First-principles data

compound, symmetry, theory, remark, result
SrAu2O4, I4_1/a, r²SCAN with HSE06 band edges, -, p-type pinning energy E_pin(p) − E_VBM -0.98 eV; depth of the n-type pinning level below E_C -0.19 eV
rhombohedral GeTe, -, r²SCAN+rVV10 with HSE06 band edges, -, p-type pinning energy E_pin(p) − E_VBM -0.44 eV; depth of the n-type pinning level below E_C 0.66 eV
rock salt MgSe, Fm-3m, r²SCAN with HSE06 band edges, -, p-type pinning energy E_pin(p) − E_VBM -0.13 eV; depth of the n-type pinning level below E_C -0.33 eV
InAlP2, P-4m2, r²SCAN with HSE06 band edges, -, p-type pinning energy E_pin(p) − E_VBM -0.17 eV; depth of the n-type pinning level below E_C -0.26 eV
AlTaO4, Pbcn, r²SCAN with HSE06 band edges, only lower bounds, p-type pinning energy E_pin(p) − E_VBM 1.65 eV; depth of the n-type pinning level below E_C 0.23 eV
BiSnSbO6, P-31c, r²SCAN with HSE06 band edges, -, p-type pinning energy E_pin(p) − E_VBM 1.58 eV; depth of the n-type pinning level below E_C 0.74 eV
HfTiO4, P2/c, r²SCAN with HSE06 band edges, only lower bounds, p-type pinning energy E_pin(p) − E_VBM 1.36 eV; depth of the n-type pinning level below E_C 0.11 eV
La2GaN3, C2/c, r²SCAN with HSE06 band edges, -, p-type pinning energy E_pin(p) − E_VBM 0.94 eV